First-principles data

## amorphous InGaZnO4 of low density (5.53 g/cm³), Zn atom (bonded to 4 O; 3.77 Å from the defect) at interstitial H (charge -1; as a hydroxyl; nearest metals Zn at 2.3 Å, In at 2.5 Å, In at 2.6 Å, In at 3.0 Å and Ga at 3.5 Å)
HSE06 on r2SCAN geometries results
remark: such values missed their lab check; a learned potential made the glass; metals trap two of the electrons, and in HSE06 such forms are almost never as stable as charge +1; includes a lasting rearrangement of the glass
⁶⁷Zn quadrupole coupling constant (C_Q): 42.7 MHz

## monoclinic hafnia, Mo dopant on a Hf site (Mo_Hf), charge -1, spin 3/2, about C1 symmetry, nucleus: Hf with 7 O at 2.03 to 2.24 Å, 3.35 Å from the atom with the most spin
PBEsol on HSE06 geometries results
remark: hardly checked against measurements for such a metal; the isotropic part lacks core polarization
A_iso(¹⁷⁷Hf): 5.68 MHz
axial hyperfine constant b of hafnium-177 with A∥ = a + 2b: -0.26 MHz

## isolated slab of 4 cation layers cleaved from bulk rutile GeO2 (P42/mnm) along the (110) plane, 2×1 cell, with 2 × (O replaced by 2 F) on each face per 36 Å² cell
r2SCAN+rVV10 results
remark: not checked against measurements
mean metal–ligand bond distance ⟨d⟩ in metal layer 1 numbered from the surface and averaged over the two faces: 1.870 Å
mean metal–ligand bond distance ⟨d⟩ in metal layer 2 numbered from the surface and averaged over the two faces: 1.887 Å

## gaseous HfOF2, name: difluorooxohafnium
CCSD(T)//ωB97X-D3(BJ) results
remark: not checked against measurements
vertical IE: 11.22 eV
ionization energy (adiabatic): 10.37 eV
electron affinity at the fixed neutral geometry: 1.86 eV
EA_ad: 1.97 eV
VDE (anion): 2.06 eV

## *SiH2CH2CHCH2 → *SiHCH2CHCH2 + *H on the Co/Si-terminated CoSi2(110) facet
optB88-vdW//rev-vdW-DF2 results
remark: not checked against measurements; the surface itself rearranges
surface reaction energy ΔE, each adsorbate in its own cell: 0.04 eV

## Pt (111), bare, inhibitor layer of butylphosphonic acid (bound by BuPO3H2 → PC4H10O3* + ½ H2), 1.67 nm² cell
optB88-vdW//r2SCAN+rVV10 results
remark: r2SCAN+rVV10 missed its lab check on layers' densities and losses; the full layer is bonded otherwise than a lone molecule
stepwise reaction energy per added molecule for a coverage increase from 4.2 to 4.8 molecules/nm²: -1.39 eV
stepwise reaction energy per added molecule for a coverage increase from 4.8 to 5.4 molecules/nm²: 0.80 eV

## amorphous Si3N4 surface with 4.3 NH2 nm⁻² and 4.3 NH nm⁻², reaction N-H* + Ru(tmm)(CO)3 → N-Ru(CO)3(tmm·H)* (Ru(tmm)(CO)3 = tricarbonyl(trimethylenemethane)ruthenium) at a full inhibitor layer of butanoic acid (bound by nPrCOOH + NH2* → C4H7O2* + NH3; 4.3 per nm²), 1.16 nm² cell, gas at 10 Pa
transition-state theory on ωB97M-V//r2SCAN+rVV10 results
remark: not checked against measurements; from a constrained structure, not a true saddle; its edge-sharing tetrahedra may be unusually reactive; one patch of a glass that a learned potential made; the product can fall back, so it assumes a further step that takes 1 s; the slab has a lower form; the true top may be higher; with estimated vibrations
log₁₀ of the net reaction rate per surface site (s⁻¹) at 150 °C, side reactions ignored: -31.3
log₁₀ of the net reaction rate per surface site (s⁻¹) at 250 °C, side reactions ignored: -27.9
log₁₀ of the net reaction rate per surface site (s⁻¹) at 350 °C, side reactions ignored: -25.6

## the gas-phase ion-pair formation e⁻ + InH2(iPr) → InH2⁻ + iPr⁺ + e⁻
B2GP-PLYP-D3(BJ)//ωB97X-D3(BJ) results
remark: not checked against measurements
thermochemical threshold at 0 K: 8.31 eV

## wurtzite zinc(II) oxide, Au dopant on a Zn site (Au_Zn), charge +2, spin 1/2, about Cs symmetry, nucleus: Zn with 4 O at 1.94 to 2.01 Å, 2.01 Å from the atom with the most spin, mean of 2 alike
HSE06 results
quadrupole coupling constant of ⁶⁷Zn: 16.4 MHz
asymmetry parameter of the electric-field-gradient (EFG) tensor: 0.17
integrated spin magnetization in the atom's Voronoi volume: 0.008 electrons
site-projected net spin of s character (PAW sphere): -0.004 electrons
p-projected spin magnetization within the atom's PAW sphere: -0.002 electrons
d-projected spin magnetization within the atom's PAW sphere: 0.015 electrons

## gaseous SF3⁻, singlet, anion of: sulfur trifluoride
ωB97X-D3(BJ) results
energy of zero-point vibrations: 0.165 eV

## the gas-phase dissociation In(allyl)Me → InMe + allyl
B2GP-PLYP-D3(BJ)//ωB97X-D3(BJ) results
remark: not checked against measurements
bond strength (BDE, 0 K): 0.52 eV

## Hf0.5Zr0.5O2 with the monoclinic P21/c structure and 6.25% cationic substitution by Ge, clamped to the polar phase's (001) plane at +2% biaxial strain, in its own lowest orientation, one quasi-random Hf15Zr15Ge2O64 cell
HSE06 on r2SCAN+rVV10 geometries results
remark: not checked against measurements
highest occupied electronic level measured from that of the polar Pca2_1 film, with energies lined up at the anions: 0.05 eV
conduction-band offset relative to the polar Pca21 film (anion-aligned): -0.26 eV

## short-circuited Mo(110)/Pca2_1-Hf0.5Zr0.5O2(001)/Mo(110) heterostructure, 8 cation planes thick, ordered alloy, bcc Mo strained to fit the film, abrupt single-domain model, polarization counted from cubic fluorite, with 1/6 O added for each outermost cation at its top interface, polarized toward the top interface
r2SCAN+rVV10 results
remark: not checked against measurements
shift in the top-electrode electron injection barrier, referenced to the stoichiometric interface: 0.13 eV

## GaMe3 adsorbed on hydroxylated hexagonal La2O3(0001), with 10.0 OH per nm², coverage 0.83 per nm², intact
r2SCAN+rVV10 results
remark: one of several forms of this termination; the surface is metastable, as it has a lower form; a bond of the surface opens
distortion energy of the surface on adsorption: 0.26 eV
adsorbate deformation energy: 0.42 eV
interaction energy of the deformed adsorbate and surface: -2.34 eV
E_ads,nl (nonlocal dispersion part of the adsorption energy): -0.35 eV

## Ni(TMEDA)Cl2 + BH3 → NiH(TMEDA)Cl + BH2Cl (ligand exchange, gas phase), tmeda: tetramethylethylenediamine
collision-limit rate theory on PBE0-D3(BJ)//ωB97X-D3(BJ) results
remark: not checked against measurements; no saddle was found, and the real rate may be far lower; a ground state's spin is unsure
log10 rate constant (upper bound, cm3 molecule-1 s-1, 100 °C, high-P limit): -17.6
log10 rate constant (upper bound, cm3 molecule-1 s-1, 200 °C, high-P limit): -15.5
log10 rate constant (upper bound, cm3 molecule-1 s-1, 300 °C, high-P limit): -14.2
log10 rate constant (upper bound, cm3 molecule-1 s-1, 400 °C, high-P limit): -13.3

## substitutional Cl at the O site in a-InGaZnO with In:Ga:Zn = 2:2:1, at an O site originally bonded to Ga at 1.86 Å, In at 2.09 Å, In at 2.23 Å
DD-PBE0 results
remark: a learned potential made the glass; not checked against measurements; one site in one model; the ion has left its site, so it's more like an interstitial near a neutral vacancy
trap depth Ec − Et (1+/1-): -0.11 eV

## first intermediate in the aqueous cleavage of the Si-N bond of Si(OH)3-N(CH3)2 (a cluster model of SiCN) by water (helped by H3PO4), 3 further explicit waters, etchant at 1 mol/L, associative path; at this point: adduct
ωB97M-V/SMD//B3LYP-D4 results
Wiberg bond index (WBI) for the Si-N bond to the departing group: 0.43
intrinsic atomic orbital (IAO) charge on the Si center: 1.85 e
IAO charge q(N) of the leaving atom: -0.48 e

## Pca2₁ ZrO2 with Gd on 3.12% and Ta on 3.12% of the cation sites, stress-free, one quasi-random Zr30GdTaO64 cell, uniform polarization reversal with the polar and spacer layers swapping roles
r²SCAN results
remark: not checked against measurements; another path to the same state is lower
energy barrier to polarisation reversal, ΔEb: 70.8 meV per formula unit

## HMe-amd adsorbed on Si-terminated IrSi(011) (axes b < a < c), HMe-amd: N,N'-dimethylacetamidine
r2SCAN+rVV10//rev-vdW-DF2 results
remark: the same calculation in rev-vdW-DF2 missed its lab check
surface binding energy of the adsorbate, Eb (negative if bound): -2.53 eV
E_f [CH4(g)/NH3(g)/H2(g) reference]: 2.62 eV

## the fourth transition state in the aqueous cleavage of the Si-N bond of Si(NH2)2(OH)-NHSiH3 (a cluster model of silicon nitride) by HF2⁻ with NH4⁺, 3 further explicit waters, etchant at 1 mol/L, its parts already together, associative path; at this point: H transfer
B3LYP-D4/C-PCM results
Si(central)–N(leaving) bond length: 1.890 Å
imag. freq. (abs. value): 770 1/cm

## gas-phase reaction HfCl3(OCH2CF3) → HfCl3 + OCH2CF3
a collision-limit estimate on ωB97M(2)//PBE0-D3(BJ) results
remark: not checked against measurements
log10 of an upper bound on the high-pressure rate constant in s⁻¹ at 200 °C: -37.8
log10 of an upper bound on the high-pressure rate constant in s⁻¹ at 300 °C: -27.8
log10 of an upper bound on the high-pressure rate constant in s⁻¹ at 400 °C: -20.8

## thermal ALD of RhAl on Al/Rh-terminated RhAl(110) from Rh(Me-amd)(CO)2, then AlI3, then H2, doses: 10 Pa for 2 s then 100 Pa for 10 s then 100 Pa for 10 s, with 5 s purges, Me-amd: N,N'-dimethylacetamidinate
a mean-field microkinetic model on RPBE//rev-vdW-DF2 (worse than guessing on published processes) results
remark: this model missed its lab check; growth from the precursor alone may be false; the precursor already loosens a ligand as it lands; the model has no sink for the precursor's carbon, so any that stays limits growth; unlimited, CVD-like growth from an endless supply of gas, off the film's composition, with solid C favoured
net per-cycle Al growth at 400 °C: 3000 atoms/nm²
net per-cycle Rh growth at 400 °C: 40000 atoms/nm²

## *CH2C + *O → *CHC + *OH on Ni(111)
optB88-vdW//rev-vdW-DF2 results
remark: the same calculation in rev-vdW-DF2 missed its lab check
activation energy relative to the separately adsorbed reactants: 1.45 eV

## gas-phase dissociation MoMeF⁻ → MoF⁻ + CH3
ωB97M-V//ωB97X-D3(BJ) results
remark: not checked against measurements; a ground state's spin is unsure
ΔE_diss(0 K): 2.49 eV